Compound	Symmetry	System	Method	Result	experimental value
Ni₂CoTi₂Si₄	P3m1, No. 156	neutral vacant Ni site (Va_Ni) (next to 5 Si and 3 Ti), supercell of 36 atoms	HISS	mean density of states in a window of roughly ±0.4 eV centred on EF 0.234 states/eV per atom	-
Al₃PtY₄	Pmm2, No. 25	Cu dopant on a Pt site (Cu_Pt), 1 out of 4	r²SCAN+SOC	substitutional energy 2.28 eV	-
B2 FeCo	Pm3̄m, No. 221	-	HSE03	mean density of states in a window of roughly ±0.4 eV centred on EF 0.157 states/eV per atom; degree of spin polarisation around EF 52.39 %; maximum site-projected spin moment 3.330 μB	ordered moment = 3 μB (B2, for Fe, ordered alloy, approximate value, polarised neutron diffraction)
InCd₄Rh₆Mn	Amm2, No. 38	-	DFT (PBEsol)	total magnetic moment per atom 0.31 Bohr magnetons per atom	-